According to DFT (PBEsol), the Co3Ge2(11-20) surface (space group P-6m2) (7.8 Å thick) has a surface formation energy of 1.73 J m-2.